{"compound": "CaRu6P4", "space_group": "P-6m2", "method": "RPBE", "ΔE_N (RPBE) [eV]": -1.20}
{"compound": "MnCo4Sn6(10-1) slab", "space_group": "Cm", "method": "RPBE", "ΔE_N (RPBE) [eV]": -0.35}
{"compound": "MgZr3C2(0001) slab", "space_group": "P6_3/mmc", "method": "RPBE", "ΔE_N (RPBE) [eV]": -2.38}
{"compound": "Fe3ZnC", "space_group": "R-3m", "system": "(10-11) surface", "method": "RPBE", "ΔE_N (RPBE) [eV]": -0.48}